crystal & symmetry & case & functional & calculated band gap [eV] \\
\hline
CaTl2I4 & C2/m & -3.6% uniaxial strain along [010] & GW (G0W0@r²SCAN) & 3.9 \\